Calculated properties

Task: estimate the r2SCAN+rVV10 result for RbK4AuP2 in P63/mmc.
Answer: electron occupation of the 4p subshell per rubidium atom 6.0, VBM-referenced center of mass of the occupied Rb 4p partial DOS -12.53 eV, electron occupation of the 3p subshell per potassium atom 6.0, VBM-referenced center of mass of the occupied K 3p partial DOS -14.93 eV, electron occupation of the 5d subshell per gold atom 9.7 and VBM-referenced center of mass of the occupied Au 5d partial DOS -4.08 eV

Task: estimate the r2SCAN meta-GGA result for SmPtSi in I41md.
Answer: electron occupation of the 5d subshell per samarium atom 2.0, normalized first moment of the occupied Sm 5d projected density of states about E_F -2.68 eV, electron occupation of the 5d subshell per platinum atom 9.0, normalized first moment of the occupied Pt 5d projected density of states about E_F -3.94 eV, electron occupation of the 3p subshell per silicon atom 3.0 and normalized first moment of the occupied Si 3p projected density of states about E_F -3.04 eV